Compound & Space group & System & Theory & Result & measured \\
\hline
cubic antiperovskite Ca$_3$OSn & - & - & r2SCAN & density 3.79 g/cm³; energy above competing phases -60 meV/atom; cohesive energy 4.28 eV/atom & - \\
MoO$_5$Zn$_3$ & C2/m & - & r2SCAN & density 6.39 g/cm³; energy above competing phases 181 meV/atom; cohesive energy 4.32 eV/atom; states at Fermi level 0.11 per eV per atom & - \\
NiSe$_5$Te & P1 & - & r2SCAN+rVV10 & density 6.08 g/cm³; energy above competing phases 119 meV/atom; cohesive energy 3.02 eV/atom; states at Fermi level 0.37 per eV per atom & - \\
AlBe$_2$F$_7$ & R$\bar{3}$ & - & r2SCAN & density 2.36 g/cm³; cohesive energy 5.38 eV/atom & - \\
AgCu$_2$O$_4$Sb & P2/c & - & r2SCAN+rVV10 & density 6.66 g/cm³; energy above competing phases 122 meV/atom; cohesive energy 4.08 eV/atom & - \\
U3N5 & C2/c & - & r2SCAN & density 11.45 g/cm³; energy above competing phases 60 meV/atom; cohesive energy 6.65 eV/atom; states at Fermi level 0.22 per eV per atom & - \\
Ba$_2$Bi$_2$Zn & Pmmn & non-spin-polarized & r2SCAN & density 6.55 g/cm³; cohesive energy 2.94 eV/atom; states at Fermi level 0.026 per eV per atom & - \\
Bi$_2$CrS$_4$ & Pnma & - & r2SCAN+rVV10 & density 6.24 g/cm³; energy above competing phases 56 meV/atom; cohesive energy 3.62 eV/atom; states at Fermi level 0.09 per eV per atom & - \\
Sc2S3 & Pbcn & - & r2SCAN+rVV10 & density 3.04 g/cm³; cohesive energy 5.67 eV/atom & Sc2S3 (Fddd): density 2.897 g/cm³ (directly measured density), cohesive energy 5.71 eV per atom (heats of formation) \\
Pd$_2$V & Cmcm & - & r2SCAN & density 10.11 g/cm³; energy above competing phases 13 meV/atom; cohesive energy 4.59 eV/atom; states at Fermi level 0.64 per eV per atom & - \\
Ca$_2$CuIn & Pmmn & - & r2SCAN & density 3.93 g/cm³; energy above competing phases 106 meV/atom; cohesive energy 2.88 eV/atom; states at Fermi level 0.83 per eV per atom & - \\
Cu$_4$Si$_3$ & I$\bar{4}$m2 & - & r2SCAN & density 5.71 g/cm³; energy above competing phases 57 meV/atom; cohesive energy 4.23 eV/atom; states at Fermi level 0.20 per eV per atom & - \\